Crystal  System  Method  Remark  log10 θ_mol,eq (fractional, non-reactive) at 250 °C
non-crystalline SiO2 with 4.1 surface OH groups per square nanometer  CF3COOH adsorbed, cell footprint 1.45 nm², gas pressure set to 10 Pa  transition-state theory on optB88-vdW//r²SCAN+rVV10  not checked against measurements; one patch of a glass that a learned potential made; the slab has a lower form  -3.7